Simulation summary

* CsRbPb2Br6 (P4/mmm), +3.6% shear strain between [110] and [001]: r²SCAN strain-induced change in total energy 0.724 meV atom⁻¹, shear stress 0.155 GPa
* Ba4Ca2SnGeTe8 (C2/m, no. 12), [001]–[010] shear strain: +1.5%: SevenNet-0 (machine-learned potential) strain-induced change in total energy 0.745 meV atom⁻¹, shear stress 0.424 GPa
* Sb2InSn (P4/mmm, no. 123), under biaxial strain of -3% in the (001) plane: PBEsol (remark: doubtful) strain-induced change in total energy 28.38 meV atom⁻¹
* wurtzite InN (P63mc), +3.38% shear strain between [1-100] and [11-20]: LDA strain-induced change in total energy 2.718 meV atom⁻¹, shear stress 1.709 GPa
* Ta3NbN4 (Imm2, no. 44), under biaxial strain of +1% in the (010) plane: PET-OMat-S (machine-learned potential) strain-induced change in total energy 5.257 meV atom⁻¹, average in-plane stress (σxx + σyy)/2 (tensile > 0) 7.428 GPa
* normal spinel MgAl2O4, under biaxial strain of -1.5% in the (110) plane: r²SCAN strain-induced change in total energy 5.951 meV atom⁻¹, average in-plane stress (σxx + σyy)/2 (tensile > 0) -6.527 GPa
* Li2RhGa (F-43m), -2.4% biaxial strain in the (001) plane: PBEsol (remark: doubtful) strain-induced change in total energy 4.843 meV atom⁻¹
* RbPbCl3 (R-3, no. 148), ε_biax = +1.6% in the (11-20) plane, all other strains zero: PBEsol strain-induced change in total energy 1.777 meV atom⁻¹, average in-plane stress (σxx + σyy)/2 (tensile > 0) 0.496 GPa
* rock-salt SnTe (Fm-3m, no. 225), under uniaxial strain of -2.4% in the [001] direction: r²SCAN strain-induced change in total energy 8.178 meV atom⁻¹, uniaxial stress (tension positive) -3.420 GPa
* Rb2TiWN4 (I-4, no. 82), under biaxial strain of +2% in the (001) plane: PET-OMat-S (machine-learned potential) strain-induced change in total energy 3.628 meV atom⁻¹, average in-plane stress (σxx + σyy)/2 (tensile > 0) 1.480 GPa
* cubic BaNbO3, ε_biax = +1% in the (111) plane, all other strains zero: PET-MAD-S 1.6 (machine-learned potential) strain-induced change in total energy 3.255 meV atom⁻¹, average in-plane stress (σxx + σyy)/2 (tensile > 0) 3.719 GPa
* PbHfS3 (R3c), -2.4% biaxial strain in the (0001) plane: PET-OMat-S (machine-learned potential) strain-induced change in total energy 10.94 meV atom⁻¹, average in-plane stress (σxx + σyy)/2 (tensile > 0) -3.134 GPa
* LaIrPd (Imma, no. 74), under biaxial strain of +4.5% in the (001) plane: CHGNet 0.3.0 (machine-learned potential) strain-induced change in total energy 20.26 meV atom⁻¹, average in-plane stress (σxx + σyy)/2 (tensile > 0) 3.339 GPa
* Zr3Rh2PdAlIn2 (Amm2), -2% biaxial strain in the (001) plane: PET-OMAD-S (machine-learned potential) strain-induced change in total energy 7.917 meV atom⁻¹, average in-plane stress (σxx + σyy)/2 (tensile > 0) -3.603 GPa
* Ni5Cu (P-6m2, no. 187), under biaxial strain of -0.75% in the (0001) plane: MEAM (force field) strain-induced change in total energy 1.623 meV atom⁻¹, average in-plane stress (σxx + σyy)/2 (tensile > 0) -3.199 GPa
* In2MnZnF6 (Fm-3m, no. 225), -3% [110] uniaxial strain, lateral dimensions fixed: MACE-MPA-0 (machine-learned potential) strain-induced change in total energy 4.804 meV atom⁻¹, uniaxial stress (tension positive) -3.376 GPa
* NiCr2SnO6 (R3, no. 146), under biaxial strain of -0.75% in the (11-20) plane: SevenNet-l3i5 (machine-learned potential) strain-induced change in total energy 1.013 meV atom⁻¹, average in-plane stress (σxx + σyy)/2 (tensile > 0) -2.000 GPa
* La2SnBr2 (R-3m, no. 166), under biaxial strain of -1% in the (0001) plane: r2SCAN+D3(BJ) strain-induced change in total energy 1.504 meV atom⁻¹, average in-plane stress (σxx + σyy)/2 (tensile > 0) -0.675 GPa
* TlHBr2 (I4/mcm, no. 140), [110]–[001] shear strain: +4.5%: PET-OMat-S (machine-learned potential) strain-induced change in total energy 0.878 meV atom⁻¹, shear stress 0.205 GPa
* PdAu2F5 (C2/m, no. 12), under uniaxial strain of +2% in the [100] direction: r2SCAN+D3(BJ) strain-induced change in total energy 2.205 meV atom⁻¹, uniaxial stress (tension positive) 2.471 GPa
* CrB-type NbB, under biaxial strain of +2% in the (010) plane: PET-MAD-S 1.6 (machine-learned potential) strain-induced change in total energy 15.67 meV atom⁻¹, average in-plane stress (σxx + σyy)/2 (tensile > 0) 10.82 GPa
* Ni3Co (P63/mmc, no. 194), under biaxial strain of +1.2% in the (0001) plane: PET-OMat-S (machine-learned potential) strain-induced change in total energy 3.746 meV atom⁻¹, average in-plane stress (σxx + σyy)/2 (tensile > 0) 4.481 GPa
* 36H-SiC, under biaxial strain of -0.75% in the (0001) plane: r2SCAN+D3(BJ) strain-induced change in total energy 2.319 meV atom⁻¹, average in-plane stress (σxx + σyy)/2 (tensile > 0) -4.914 GPa
* SnSi7C8 (R3m, no. 160), under biaxial strain of -1% in the (0001) plane: PET-MAD-S 1.6 (machine-learned potential) strain-induced change in total energy 3.553 meV atom⁻¹, average in-plane stress (σxx + σyy)/2 (tensile > 0) -5.224 GPa